Computed values

Compound, Symmetry, Theory, Result
MoAlSb, I4mm, r2SCAN, nearest neighbours (Al–Sb) 2.76 Å; nearest neighbours (Mo–Al) 2.79 Å
C14H12F12I2N2, P-1, r2SCAN+rVV10, nearest neighbours (C–H) 1.09 Å; nearest neighbours (C–N) 1.15 Å; nearest neighbours (C–F) 1.34 Å; nearest neighbours (C–I) 2.17 Å
CaZnAs, C2/m, r2SCAN, nearest neighbours (Zn–Zn) 2.54 Å; nearest neighbours (Zn–As) 2.57 Å; nearest neighbours (Ca–As) 2.93 Å
Ti4Cr2Ga3C3, C2/c, r2SCAN, nearest neighbours (Cr–C) 2.01 Å; nearest neighbours (Ti–C) 2.09 Å; nearest neighbours (Cr–Ga) 2.71 Å
UTe2Cl, Cmcm, r2SCAN+rVV10, nearest neighbours (Te–Te) 2.80 Å; nearest neighbours (U–Cl) 2.89 Å
Ta6Nb2Au, C2/m, r2SCAN, nearest neighbours (Ta–Ta) 2.77 Å; nearest neighbours (Ta–Nb) 2.83 Å; nearest neighbours (Ta–Au) 2.88 Å
K3Mo4O13F·3H2O, P-1, r2SCAN, nearest neighbours (O–H) 0.97 Å; nearest neighbours (Mo–O) 1.71 Å; nearest neighbours (Mo–F) 1.92 Å; nearest neighbours (K–F) 2.66 Å; nearest neighbours (K–O) 2.66 Å
V6NiSb, Pm-3, r2SCAN, nearest neighbours (V–V) 2.26 Å; nearest neighbours (V–Ni) 2.65 Å; nearest neighbours (V–Sb) 2.71 Å